## Li₃AuS₂ [Ibam], gap: HSE06, wavelength: 589, thickness: 500
r2SCAN+rVV10 with independent particles and HSE06's gap, at 589 nm results
refractive index at 589 nm, if that lies below the direct gap: 2.45
birefringence at 589 nm, if that lies below the direct gap: 0.058

## Tl₂SrCl₄ [I4/mmm], gap: HSE06, wavelength: 589, thickness: 500
r2SCAN+rVV10 with independent particles and HSE06's gap, at 589 nm results
refractive index at 589 nm, if that lies below the direct gap: 2.06
birefringence at 589 nm, if that lies below the direct gap: 0.024

## CaCd(SeCN)₄ [P1̄], gap: own, wavelength: 589, thickness: 500
r2SCAN with independent particles and r2SCAN's gap, at 589 nm results
refractive index at 589 nm, if that lies below the direct gap: 2.10
birefringence at 589 nm, if that lies below the direct gap: 0.684

## SnMoO₃F₂ [P1], gap: G0W0, wavelength: 589, thickness: 500
r2SCAN with independent particles and G0W0's gap, at 589 nm results
refractive index at 589 nm, if that lies below the direct gap: 2.04
birefringence at 589 nm, if that lies below the direct gap: 0.234